Computed values

compound  system  theory  remark  result
slab model of the orthorhombic Pca21 HfO2 (001) surface (free-standing, 2 cation layers)  polar axis ∥ c, H2O adsorbed on both sides (2 per side per 26 Å² cell), the positive side losing 1 H⁺ per cell to the negative side  r2SCAN on r2SCAN+rVV10 geometries  not checked against measurements  surface formation energy (mean of both faces, relative to the crystal and free H2O at 0 K) -0.2 J m-2; relative energy ΔE taking the bulk m-phase (P21/c) and isolated H2O at 0 K as zero -116.0 meV per cation; bulk energy of the parent phase with respect to monoclinic P21/c bulk 61.7 meV per cation
free-standing cubic (P-43m) ZrO2(111) slab with 5 cation layers  at -3% biaxial strain, bare, held to its symmetry  LDA on r2SCAN+rVV10 geometries  not checked against measurements; keeps its phase only while its symmetry is held  surface formation energy (mean of both faces, relative to the equally strained crystal) 1.1 J m-2; energy relative to the unstrained bulk monoclinic (P21/c) phase 383.7 meV per cation; difference in vacuum energy level, positively poled face minus negatively poled face -0.47 eV
a free-standing (011) film of 8 cation layers cut from monoclinic (P21/c) Hf0.5Zr0.5O2  Hf and Zr in alternate planes, at +1.5% biaxial strain, bare  LDA on r2SCAN+rVV10 geometries  not checked against measurements  surface formation energy (mean of both faces, relative to the equally strained crystal) 1.7 J m-2; energy relative to the unstrained bulk monoclinic (P21/c) phase 540.3 meV per cation; total energy of the uncleaved crystal at matching strain relative to that of undeformed monoclinic bulk (space group P21/c) 31.0 meV per cation; abs(E_vac(top face) − E_vac(bottom face)) 0.03 eV
I41/amd TiO2 (anatase) as a freestanding (112) slab 6 cation layers thick  per face and per 29 Å² cell: 1 O exchanged, each for 2 Cl  HSE06 on r2SCAN+rVV10 geometries  not checked against measurements  surface formation energy (mean of both faces, relative to the crystal and free HCl and H2O at 0 K) 0.5 J m-2; E_sub per substitution of 2 Cl for one O on the pristine slab, using HCl and producing H2O (negative when energetically favoured) -0.604 eV; abs(E_vac(top face) − E_vac(bottom face)) 0.00 eV; ionization energy shift with respect to the bare film (referenced to the bulk band edge, average of both faces) 0.67 eV